Simulation summary

Q: What does PBEsol give for AlB2N2P [I-4m2, tetragonal] (remark: doubtful)?
A: The ε(0) is 11.2.